rhombohedral YCuSe2 (space group No. 166); GGA-PBEsol; formation energy from the elements: -1.06 eV/atom